Calculated properties

1. SnGeSi2O8 [Pm], +1.6% uniaxial strain along [001]: MACE-MPA-0 (machine-learned potential) energy relative to the unstrained cell 1.709 meV/atom, uniaxial stress, positive in tension 3.596 GPa
2. hexagonal AgSn [P-6m2]: MACE-MPA-0 (machine-learned potential) volume 22.7 Å³/atom
3. rock salt potassium fluoride: SCAN mean electron effective mass 0.54 m_e
4. tetragonal BaSnO2Te [P4/mmm]: MACE-MPA-0 (machine-learned potential) elastic constant C44 6.46 GPa, Poisson's ratio (Hill average) 0.332